Calculated properties

Ba4As2HBr (#166), (0001) plane strained biaxially by +1.5% by DFT-r2SCAN → strain perpendicular to the (0001) plane -2.685 %
HgCdMg2Te4 (#156), (0001) plane strained biaxially by +2% by DFT-HSE06 → strain perpendicular to the (0001) plane -1.507 %
ZnGaScO4 (#160), (0001) plane strained biaxially by +0.75% by DFT-r2SCAN → strain perpendicular to the (0001) plane -0.695 %
Zn2CdMg2Se5 (#160), (0001) plane strained biaxially by +0.5% by DFT-r2SCAN → strain perpendicular to the (0001) plane -0.360 %
quartz-type germanium dioxide, (0001) plane strained biaxially by -1.5% by DFT-r2SCAN → strain perpendicular to the (0001) plane 0.683 %
Mg2SSe (R-3m), +0.5% biaxial strain in the (0001) plane by DFT-r2SCAN → strain perpendicular to the (0001) plane -0.255 %
In3GaAl2N6 (P3m1), -2.4% biaxial strain in the (0001) plane by DFT-HSE06 → strain perpendicular to the (0001) plane 1.385 %
skippenite (Bi2Se2Te) (R-3m), +0.75% biaxial strain in the (0001) plane by r2SCAN+D3(BJ) → strain perpendicular to the (0001) plane -0.842 %
Al3NiIr2Ti3 (#189), (0001) plane strained biaxially by +3% by DFT-r2SCAN → strain perpendicular to the (0001) plane -2.405 %
ZnNa4As2 (#166), (0001) plane strained biaxially by -1.6% by DFT-HSE06 → strain perpendicular to the (0001) plane 0.488 %
Al5P2As2Bi (#160), (0001) plane strained biaxially by -1.5% by DFT-r2SCAN → strain perpendicular to the (0001) plane 0.783 %
Zr2SSeTe2 (#156), (0001) plane strained biaxially by -1% by r2SCAN+rVV10 → strain perpendicular to the (0001) plane 0.643 %
hexagonal delafossite CuYO2, (0001) plane strained biaxially by -1% by DFT-r2SCAN → strain perpendicular to the (0001) plane 0.651 %
B5P3Sb2 (#160), (0001) plane strained biaxially by +3% by DFT-r2SCAN → strain perpendicular to the (0001) plane -0.631 %
ordered Ba0.5Sr0.5F (#166), (0001) plane strained biaxially by -1.5% by DFT-r2SCAN → strain perpendicular to the (0001) plane 1.112 %
Al2Bi2BaO7 (#155), (0001) plane strained biaxially by +1.5% by DFT-HSE06 → strain perpendicular to the (0001) plane -0.887 %
Pt3HfS8 (#164), (0001) plane strained biaxially by -3% by r2SCAN+D3(BJ) → strain perpendicular to the (0001) plane 4.461 %
Sn4Si3C (#156), (0001) plane strained biaxially by +0.75% by DFT-r2SCAN → strain perpendicular to the (0001) plane -0.264 %
PdPtLa2P2 (#187), (0001) plane strained biaxially by +1% by DFT-r2SCAN → strain perpendicular to the (0001) plane -0.874 %
Zr3SeTe5 (#156), (0001) plane strained biaxially by -1.6% by r2SCAN+D3(BJ) → strain perpendicular to the (0001) plane 0.795 %
ZnBeTe2 (#156), (0001) plane strained biaxially by -0.75% by DFT-r2SCAN → strain perpendicular to the (0001) plane 0.309 %
MoNbVP3 (#146), (0001) plane strained biaxially by -0.8% by DFT-r2SCAN → strain perpendicular to the (0001) plane 0.608 %
AlInSc2N4 (#166), (0001) plane strained biaxially by +0.75% by DFT-r2SCAN → strain perpendicular to the (0001) plane -0.331 %
La2RbCsO4 (#187), (0001) plane strained biaxially by -1.5% by DFT-r2SCAN → strain perpendicular to the (0001) plane 0.887 %
tungsten monohydride (WH) (#194), (0001) plane strained biaxially by -4.5% by DFT-r2SCAN → strain perpendicular to the (0001) plane 3.618 %
Zn2SeTe (R3m), +2% biaxial strain in the (0001) plane by DFT-r2SCAN → strain perpendicular to the (0001) plane -1.151 %
AlB4N3P2 (R3m), -1% biaxial strain in the (0001) plane by DFT-r2SCAN → strain perpendicular to the (0001) plane 0.249 %
ordered In0.5Al0.5P (#156), (0001) plane strained biaxially by +1.5% by DFT-r2SCAN → strain perpendicular to the (0001) plane -0.699 %
InS (R3m), -3.6% biaxial strain in the (0001) plane by r2SCAN+D3(BJ) → strain perpendicular to the (0001) plane 2.583 %
Cd2MgS3 (#164), (0001) plane strained biaxially by -1% by DFT-r2SCAN → strain perpendicular to the (0001) plane 0.773 %
1T-silicon ditelluride (#164), (0001) plane strained biaxially by +1.2% by r2SCAN+rVV10 → strain perpendicular to the (0001) plane -0.891 %
4H-silver, (0001) plane strained biaxially by -1% by DFT-r2SCAN → strain perpendicular to the (0001) plane 0.815 %